Calculated properties

Task: estimate the DFT (r2SCAN) result for Cr3Ru2InGe [P4/nmm].
Answer: volume 14.9 Å3/atom

Task: estimate the DFT (r2SCAN) result for the (111) surface of Nb3Ir2SnO [Fd-3m].
Answer: surface energy γ 1.79 J/m²

Task: estimate the DFT (r2SCAN) result for the (001) surface of VMnAu2 [P4mm] (slab: large).
Answer: adsorption energy E_ads of H at the r2SCAN level -0.22 eV, adsorption energy E_ads of O at the r2SCAN level 0.22 eV and r2SCAN adsorption energy of H relative to that of O -0.44 eV

Q: What does DFT-PBEsol give for Ta4AuC2 [P63/mmc]?
A: The ΔE_f is -0.56 eV per atom.

Task: estimate the DFT (r2SCAN) result for the (210) surface plane of HfCoP [Pnma] (remark: on (210), next to Co and Hf).
Answer: dissociative adsorption barrier of gas-phase N2 (r2SCAN) 1.31 eV

Task: estimate the DFT (r2SCAN) result for YCoC2 [P41].
Answer: ΔE_f -0.39 eV per atom

Task: estimate the r²SCAN+rVV10 result for AlPoI [Pnma].
Answer: modulus of elasticity in shear 9 GPa and elastic modulus (E) 23 GPa

Q: What does r²SCAN+rVV10 give for InTaW8Se6S12 [P63/mmc]?
A: The volume is 22.2 Å3/atom.

Task: estimate the DFT (r2SCAN) result for the (10-11) surface of NiAs-type VTe [P63/mmc] (slab: large).
Answer: adsorption energy E_ads of H at the r2SCAN level 0.21 eV

Q: What does DFT (r2SCAN) give for the (021) surface plane of Y2Rh2Si [C2/c]?
A: The surface energy γ is 1.36 J/m².

Task: estimate the r²SCAN+rVV10 result for CsBS6 [Pmn21].
Answer: theoretical density 2.55 g/cc, energy relative to competing phases 89 meV/atom and cohesive energy E_c 3.66 eV per atom

Q: What does DFT (r2SCAN) give for NiCu8Sn3 [Cmcm]?
A: The volume is 13.9 Å3/atom.

Q: What does r²SCAN+rVV10 give for NbO(PO4) [P4/n]?
A: The net magnetic moment μ is 0.00 μB/atom.

Q: What does DFT (r2SCAN) give for ScSbO2 [R-3m]?
A: The bulk elastic modulus is 134 GPa.

Task: estimate the DFT (r2SCAN) result for Hf2Nb3C2 [I4/mmm].
Answer: modulus of elasticity in shear 95 GPa and elastic modulus (E) 246 GPa

Task: estimate the DFT (r2SCAN) result for Cd4Se3S [P-43m].
Answer: theoretical density 5.34 g/cc, energy relative to competing phases 5 meV/atom and cohesive energy E_c 2.62 eV per atom